DFT results

Compound; Space group; Method; max. atomic spin moment ms [μ_B]; measured
Fe2Co4InGe; R-3m; GGA-PBEsol; 2.859; -
chromium(II) chloride (CrCl2); No. 34; DFT-LDA; 3.370; CrCl2 (Pnnm): ordered moment 3.68 μB (for Cr, 4.2 K)